DFT results

methyl-terminated amorphous SiO₂ with residual OH (2.8 Si-CH₃ and 1.4 OH per nm²), a model of SiOCH, reaction [C2H3O2]* + HfCl4 → Cl* + [C2H3O2]HfCl3 at a full inhibitor layer of acetic acid (bound by AcOH + OH* → C2H3O2* + H2O; 0.7 per nm²), 1.45 nm² supercell, gas pressure 10 Pa by transition-state theory on optB88-vdW//r²SCAN+rVV10 (remark: not checked against measurements; one patch of a glass that a learned potential made; the slab may have a lower form; with estimated vibrations) -> log10 of the rate constant from the adsorbed state in s⁻¹ at 250 °C -0.9